First-principles data

Formula  Case  Functional  Remark  Result
unsupported 6-cation-layer ZrO2 (110) slab cleaved from the tetragonal P42/nmc phase  indices referred to a 3.6 × 3.6 × 5.2 Å cell, 1 × (2 N substituting for 3 O) per 26 Å² surface cell on each side  r2SCAN+rVV10  not checked against measurements; it may have no barrier to the lower form; only metastable  energy above the lowest structure found for this film 74 meV per cation; magnitude of the difference between its faces' vacuum levels 0.01 eV
a free-standing (101) film of 5 cation layers cut from tetragonal (P42/nmc) Hf0.5Zr0.5O2  indexed on a 3.6 × 3.6 × 5.2 Å cell, Hf and Zr in alternate planes, with 1 × (3 O replaced by 2 N) on each face per 45 Å² cell  r2SCAN+rVV10  not checked against measurements; it may have no barrier to the lower form; only metastable  energy above the lowest structure found for this film 22 meV per cation